Computed values

formula	space group	case	functional	remark	E_form [eV]
Ti2LaKO6	Imm2	neutral lanthanum-on-potassium antisite (La_K), 40-atom cell, from the pure elements	hybrid DFT (HSE06)	doubtful: it includes the strain energy of another functional's geometry	-3.11
Ru2Pu	Fd-3m	neutral plutonium monovacancy (V_Pu), 24-atom cell, Ru-rich	DFT (LDA)	doubtful: it includes the strain energy of another functional's geometry	3.19
MgCd5S2Se4	R3	neutral S vacancy (next to 4 Cd), 24-atom cell, from the pure elements	vdW-DF2	doubtful: it includes the strain energy of another functional's geometry	1.85
TiTa3C3Si	Cm	neutral carbon monovacancy (V_C) (next to 3 Ta and 2 Ti), 24-atom cell, from the pure elements	hybrid DFT (HSE06)	doubtful: it includes the strain energy of another functional's geometry	1.40
Cu6CaSb4	P3	neutral calcium-on-antimony antisite (Ca_Sb) (9-fold site), 33-atom cell, from the pure elements	DFT (LDA)	doubtful: it includes the strain energy of another functional's geometry	-1.57
K2Li2PbO4	C2/m	neutral F interstitial, 27-atom cell, from the pure elements	DFT-PBEsol	-	-0.56
La5Ge2Te	Fmmm	neutral germanium monovacancy (V_Ge) (site 1 of 2), 32-atom cell, from the pure elements	r2SCAN+SOC	doubtful: it includes the strain energy of another functional's geometry	2.74
ordered Al2Ge0.5Si0.5O5	Amm2	neutral oxygen monovacancy (V_O) (site 2 of 6), 48-atom cell, from the pure elements	DFT-PBEsol	-	6.66
palladium ditelluride (PdTe2)	Pnma	neutral tellurium monovacancy (V_Te) (site 2 of 2), 24-atom cell, Te-rich	MACE-MPA-0 (machine-learned potential)	-	0.94
Pd14MnTi	P4/mmm	neutral palladium monovacancy (V_Pd) (site 2 of 5), 32-atom cell, from the pure elements	DFT-PBEsol	-	1.42
Al12NiRu	Amm2	neutral aluminum monovacancy (V_Al) (next to 10 Al and 1 Ru), 42-atom cell, from the pure elements	DFT (r2SCAN)	-	-0.02
Y8SnSb3Te4	R-3m	neutral Sb vacancy, 32-atom cell, from the pure elements	DFT (r2SCAN)	-	4.02
HgCd2S3	P63mc	neutral cadmium monovacancy (V_Cd) (site 2 of 2), 36-atom cell, from the pure elements	mBEEF	doubtful: it includes the strain energy of another functional's geometry	4.27
Ag2SnSe3	Cm	neutral Se vacancy (next to 3 Ag and 1 Sn), 36-atom cell, from the pure elements	PET-MAD-S 1.6 (machine-learned potential)	-	1.11
ordered PtSSe0.6Te0.4	P3m1	neutral platinum-on-selenium antisite (Pt_Se) (site 2 of 3), 45-atom cell, from the pure elements	SCAN+rVV10	doubtful: it includes the strain energy of another functional's geometry	1.10
Zn2Cu5Au	Pbam	neutral zinc monovacancy (V_Zn), 32-atom cell, from the pure elements	rMS-RPBEl	doubtful: it includes the strain energy of another functional's geometry	1.27
ScFeSi	P4/nmm	neutral Sc vacancy, 24-atom cell, from the pure elements	PET-OMat-S (machine-learned potential)	-	3.12
AsP3	R3	neutral As-on-P antisite, 36-atom cell, As-rich	DFT (r2SCAN)	-	0.12
Ga2Sc4CN	P-3m1	neutral nitrogen-on-scandium antisite (N_Sc) (next to 3 C), 32-atom cell, from the pure elements	optB88-vdW	doubtful: it includes the strain energy of another functional's geometry	5.71
InRuZr6	R-3	neutral indium self-interstitial (In_i), 32-atom cell, from the pure elements	r2SCAN+D3(BJ)	doubtful: it includes the strain energy of another functional's geometry	0.97
Zn7S2Te5	R3m	neutral sulfur monovacancy (V_S) (site 2 of 2), 42-atom cell, from the pure elements	DFT-PBEsol	doubtful: it relaxed to a cell whose proportions differ from the given one's by over 8%	3.32
In4Ga4As3Sb5	P1	neutral Ga vacancy (site 2 of 4), 32-atom cell, from the pure elements	MACE-MPA-0 (machine-learned potential)	-	1.46
Mg2Al2S2Se3	-	neutral Al-on-Mg antisite in a sheet, 36-atom cell, from the pure elements	DFT (LDA)	doubtful: it includes the strain energy of another functional's geometry	1.71
AcBeGeH	P3m1	neutral germanium-on-beryllium antisite (Ge_Be), 36-atom cell, from the pure elements	SevenNet-l3i5 (machine-learned potential)	-	-0.53
ordered InTe0.5Se0.5	R-3m	neutral selenium-on-indium antisite (Se_In), 28-atom cell, from the pure elements	PET-MAD-S 1.6 (machine-learned potential)	-	1.21
ordered Cd0.5Hg0.5Te	P3121	neutral tellurium monovacancy (V_Te), 36-atom cell, from the pure elements	rev-vdW-DF2	doubtful: it includes the strain energy of another functional's geometry	1.27
Mg14GaSn	P-6m2	neutral Mg vacancy (next to 1 Ga, 10 Mg and 1 Sn), 32-atom cell, from the pure elements	r2SCAN+rVV10	doubtful: it includes the strain energy of another functional's geometry	0.79
Cu3MgBa2As4	P-4m2	neutral arsenic monovacancy (V_As) (site 2 of 3), 30-atom cell, from the pure elements	hybrid DFT (HSE06)	doubtful: it includes the strain energy of another functional's geometry	0.61
NiNb3	Pm-3n	neutral niobium monovacancy (V_Nb), 32-atom cell, Ni-rich	DFT-PBEsol	-	2.37
Mo4Cr	I4/m	neutral Mo-on-Cr antisite, 25-atom cell, Mo-rich	DFT (r2SCAN)	-	0.11
GaInCdO4	Cm	neutral indium monovacancy (V_In) (6-fold site), 28-atom cell, from the pure elements	DFT (LDA)	doubtful: it includes the strain energy of another functional's geometry	8.08
ZnNb4C2P	P-6m2	neutral phosphorus monovacancy (V_P), 32-atom cell, from the pure elements	hybrid DFT (HSE06)	doubtful: it includes the strain energy of another functional's geometry	3.21